First-principles data

formula  symmetry  functional  result  experiment
scheelite lithium lutetium fluoride  -  HSE  calculated energy band gap 10.16 eV  band gap 11.0 eV (scheelite)
Li3BaMg2Sb3  P-4m2  HSEsol  calculated smallest direct gap 0.91 eV; ρ 4.30 g cm⁻³; energy relative to competing phases 52 meV atom⁻¹  -
K2NaMoF6  I4/m  GGA-PBE  magnetization M 0.30 μ_B/atom  -
LiPd2Si  Fm-3m  r²SCAN  magnetization M 0.00 μ_B/atom  -
Ni2MnF8  P-1  r2SCAN+rVV10  magnetization M 0.27 μ_B/atom  -
Gd2Rh3Si5  Ibam  r²SCAN  enthalpy of formation -1.00 eV/atom  -
Cs2BeSiO4  C2  r2SCAN+rVV10  ρ 4.29 g cm⁻³; energy relative to competing phases 30 meV atom⁻¹; atomisation energy per atom 5.35 eV/atom  -
HfRhSi  Pnma  GGA-PBE  V/N 15.9 A^3/atom  -